DFT results

DFT-HSE06 predicts that a C dopant on an Al site neighboring a Zr dopant on an Al site in α-alumina (charge +1, spin 1/2, about C3 symmetry, nucleus: Al with 6 O at 1.84 to 1.96 Å, 2.96 Å from the atom with the most spin, mean of 3 alike) (remark: this charge is never the stable one) has a quadrupole coupling eQVzz/h of ²⁷Al of 5.44 MHz, a field-gradient asymmetry η of 0.39, a net spin on the atom (in its Voronoi cell) of 0.003 electrons, a net s spin on the atom (in its PAW sphere) of 0.001 electrons, a net p spin on the atom (in its PAW sphere) of 0.001 electrons and a net d spin on the atom (in its PAW sphere) of 0.001 electrons.